DFT results

Formula & System & Functional & Remark & Free-surface segregation energy from a substitutional site in bulk Al3Sc (negative if bound) (solute on the Al3Sc fracture surface) [eV] \\
\hline
Cl-for-Al substitution at the coincidence-type interphase boundary between (111)-oriented Al3Sc and (0001)-oriented Ru & 1 solute per 0.87 nm², 3:13 surface unit cell match, twist angle 16.1°, Ru strain 2.7% and 2.7% & r²SCAN & not checked against measurements; an idealized interface, with no sites tried inside the Ru; the two sides sheared, so it depends on the coverage; the conductor would break within itself first & -3.36 \\
Cl_Sc substitutional defect at the coincidence interface between Al3Sc(111) and O-terminated SiO2(0001) (α-quartz) & A = 0.87 nm² per solute, coincidence lattice of 3:4 surface meshes, azimuthal rotation 30°, SiO2 strained by 1.7% and 1.7% & r²SCAN & not checked against measurements; an idealized interface, with no sites tried inside the SiO2; the partner has distorted; a lower structure may exist; the conductor would break within itself first; the fracture surfaces are metastable; the bare oxygen-rich face may have a lower form & -5.11 \\
P-for-Sc substitution at the CSL interface of Al3Sc(111) and Ti-terminated TiN(111) & A = 0.87 nm² per solute, coincidence lattice of 1:4 surface meshes, azimuthal rotation 0°, TiN strained by -3.4% and -3.4% & r²SCAN & not checked against measurements; an idealized interface, with no sites tried inside the TiN; the conductor would break within itself first & -1.15 \\